Calculated properties

* am-SiO₂ with 4.1 F per nm² of surface, ligand transfer F* + Al(C2H5)3 → C2H5* + AlF(C2H5)2, which hands C2H5 to a top Si atom (originally bonded to 3 O and 1 F), 1.45 nm² cell: r2SCAN+rVV10 (remark: one patch of a glass that a learned potential made; the surface is metastable, as it has a lower form) C-Si separation at the saddle point (bond formed in the reaction) 2.42 angstrom, Al-F separation at the saddle point (bond formed in the reaction) 1.91 angstrom, aluminum-carbon distance in the transition-state geometry, for the bond that breaks 2.05 angstrom, fluorine-silicon distance in the transition-state geometry, for the bond that breaks 1.70 angstrom, ν_imag of the transition state (lower bound) 118 cm-1